cubic BaSi2: theory against experiment

Lattice constant a. Measurements give 6.715 Å (cubic SrSi2 type, metastable phase) and 6.715 Å (SrSi2 type). Calculations give 6.736 Å with r²SCAN, 6.664 Å with GGA-PBEsol and 6.754 Å with GGA-PBE.